BaBe2(BO3)2 [C2/m]
functional: r2SCAN, with faces that a learned potential relaxed and DFT didn't
5 nm particle formation energy from slabs optimized with a machine learning potential rather than DFT: -2.869 eV/atom

LiNiN [P21/c, No. 14]
functional: r2SCAN+rVV10, with faces that a learned potential relaxed and DFT didn't
5 nm particle formation energy from slabs optimized with a machine learning potential rather than DFT: -0.190 eV/atom

CrVO3 [P2/c, No. 13], face: (1 0 0)
functional: r2SCAN+U, with faces that a learned potential relaxed and DFT didn't
5 nm particle formation energy from slabs optimized with a machine learning potential rather than DFT: -2.292 eV/atom

NaFe2F6 [P312, No. 149], face: (0 0 1)
functional: r2SCAN+U, with faces that a learned potential relaxed and DFT didn't
5 nm particle formation energy from slabs optimized with a machine learning potential rather than DFT: -2.629 eV/atom